Simulation summary

[r2SCAN+rVV10] Pb2PtO4 [Pbam], neutral oxygen vacancy defect, O-rich chemical potentials: energy of formation = 2.7 eV
[r2SCAN] Cu16Zn7FeSn8Se24S8 [P1]: E_f = -0.5 eV atom⁻¹
[r2SCAN] NbMo [Pm-3m], (110) slab: work function φ = 4.5 eV
[r2SCAN+rVV10] Zr3SiO [Cmcm], (132) slab: work function φ = 3.5 eV
[r2SCAN+rVV10] Sc4AsTe3 [Cmmm], (201) slab: work function φ = 3.4 eV
[r2SCAN] ScTi3N4 [Cmmm]: modulus of rigidity = 194 GPa, tensile modulus = 472 GPa
[HSE06] Sr3MoN4 [C2/c]: calculated electronic band gap = 3.0 eV
[r2SCAN+U] Ba7CrTi20O36 [P1]: modulus of rigidity = 86 GPa, tensile modulus = 214 GPa